Crystal & Case & Theory & Remark & Reaction energy for dissociation at 0 K [eV] \\
\hline
unimolecular decomposition of the isolated Co(CO)$_2$(NO)(OH$_2$) cation to Co(CO)(NO)(OH$_2$) + CO⁺ & - & ωB97M-V//ωB97X-D3(BJ) & not checked against measurements; spin-contaminated & 8.51 \\
the gas-phase dissociation FeH2(CO)2⁻ → FeH(CO)2 + H⁻ & - & ωB97M-V//ωB97X-D3(BJ) & not checked against measurements; unsure, as CCSD(T) disagrees; spin-contaminated; a ground state's spin is unsure & 3.16 \\
removal of one neutral chlorine atom from gaseous AsClBr2⁻ to leave AsBr2⁻ & - & ωB97M-V//ωB97X-D3(BJ) & not checked against measurements; a ground state's spin is unsure & 3.16 \\
dissociation of gaseous InCl$_3$⁺ into InCl$_2$ and Cl⁺ & - & ωB97M-V//ωB97X-D3(BJ) & not checked against measurements & 5.66 \\
dissociation of gaseous NiF$_2$⁺ into NiF and F⁺ & - & ωB97M-V//ωB97X-D3(BJ) & not checked against measurements & 10.17 \\
N$_2$ loss from the weakly bound gas-phase complex W(CO)$_5$(N$_2$)⁻ to give W(CO)$_5$⁻ & - & ωB97M-V//ωB97X-D3(BJ) & not checked against measurements & 0.04 \\
gas-phase dissociation MoO2(OiPr)⁻ → MoO2⁻ + OiPr & - & ωB97M-V//ωB97X-D3(BJ) & not checked against measurements & 4.32 \\
the gas-phase dissociation BBr3(py)⁻ → BBr3⁻ + pyridine & py: pyridine & ωB97M-V//ωB97X-D3(BJ) & not checked against measurements & 1.97 \\